LaScGe2O7 (C2) was studied in r2SCAN, where its elastic tensor component C44 equals 56.2 GPa, its elastic tensor component C55 equals 72.3 GPa, its elastic tensor component C66 equals 46.4 GPa, its elastic tensor component C15 equals -1.6 GPa, its elastic tensor component C25 equals 39.5 GPa and its elastic tensor component C35 equals 18.9 GPa.
BaSrZnP2 (barium strontium zinc phosphide) (Cmc21) was studied in r²SCAN+rVV10 and r²SCAN, where its elastic tensor component C44 equals 25.8 GPa, its elastic tensor component C55 equals 38.8 GPa and its elastic tensor component C66 equals 40.9 GPa.
Within r2SCAN, β-LiAsSe2 is found to have an elastic tensor component C11 of 46.7 GPa, an elastic tensor component C12 of 7.9 GPa, an elastic tensor component C13 of 13.5 GPa, an elastic tensor component C22 of 48.8 GPa, an elastic tensor component C23 of 7.8 GPa and an elastic tensor component C33 of 46.2 GPa.
BaCaTi2O6 (barium calcium titanium oxide) (Amm2) was studied in r2SCAN, where its elastic tensor component C11 equals 275 GPa, its elastic tensor component C12 equals 103 GPa, its elastic tensor component C13 equals 97.9 GPa, its elastic tensor component C22 equals 253 GPa, its elastic tensor component C23 equals 79.9 GPa and its elastic tensor component C33 equals 76.1 GPa.
CaAsP (C2) was studied in r2SCAN, where its elastic tensor component C46 equals -5.2 GPa.
BiGaO2S (P4mm) was studied in r2SCAN, where its elastic tensor component C11 equals 185 GPa, its elastic tensor component C12 equals 122 GPa, its elastic tensor component C13 equals 62.0 GPa, its elastic tensor component C33 equals 145 GPa, its elastic tensor component C44 equals 30.0 GPa and its elastic tensor component C66 equals 106 GPa.
defect chalcopyrite zinc gallium sulfide was studied in r2SCAN, where its elastic tensor component C16 equals 1.0 GPa.
Ga4B6O15 (R3) was studied in r2SCAN, where its elastic tensor component C11 equals 129 GPa, its elastic tensor component C12 equals 47.4 GPa, its elastic tensor component C13 equals 74.4 GPa, its elastic tensor component C33 equals 340 GPa, its elastic tensor component C44 equals 75.2 GPa and its elastic tensor component C14 equals -13.6 GPa.
Within r²SCAN+rVV10 and r²SCAN, Ga2TeS2 (I41md) is found to have an elastic tensor component C11 of 69.5 GPa, an elastic tensor component C12 of 14.4 GPa, an elastic tensor component C13 of 16.4 GPa, an elastic tensor component C33 of 61.0 GPa, an elastic tensor component C44 of 25.4 GPa and an elastic tensor component C66 of 18.2 GPa.
YNbRh2Bi2 (Pmn21) was studied in r2SCAN, where its elastic tensor component C11 equals 188 GPa, its elastic tensor component C12 equals 84.9 GPa, its elastic tensor component C13 equals 80.6 GPa, its elastic tensor component C22 equals 179 GPa, its elastic tensor component C23 equals 79.6 GPa and its elastic tensor component C33 equals 196 GPa.
CuHg2AlS4 (copper mercury aluminum sulfide) (I-4) was studied in r2SCAN, where its elastic tensor component C16 equals -0.7 GPa.
half-Heusler YPdSb was studied in r2SCAN, where its elastic tensor component C11 equals 154 GPa, its elastic tensor component C12 equals 66.6 GPa and its elastic tensor component C44 equals 50.4 GPa.
RuAsP (Pmn21) was studied in r2SCAN, where its elastic tensor component C44 equals 160 GPa, its elastic tensor component C55 equals 89.7 GPa and its elastic tensor component C66 equals 167 GPa.
Within r2SCAN, Mg3WN4 (magnesium tungsten nitride) (Pmn21) is found to have an elastic tensor component C11 of 229 GPa, an elastic tensor component C12 of 102 GPa, an elastic tensor component C13 of 92.4 GPa, an elastic tensor component C22 of 227 GPa, an elastic tensor component C23 of 91.2 GPa and an elastic tensor component C33 of 162 GPa.
Within r2SCAN, GeSi (P-6m2) is found to have an elastic tensor component C11 of 180 GPa, an elastic tensor component C12 of 45.0 GPa, an elastic tensor component C13 of 26.9 GPa, an elastic tensor component C33 of 204 GPa and an elastic tensor component C44 of 49.7 GPa.
MgBeS2 (Cm) was studied in r2SCAN, where its elastic tensor component C44 equals 35.4 GPa, its elastic tensor component C55 equals 40.9 GPa, its elastic tensor component C66 equals 25.4 GPa, its elastic tensor component C15 equals 2.4 GPa, its elastic tensor component C25 equals 9.3 GPa and its elastic tensor component C35 equals -13.1 GPa.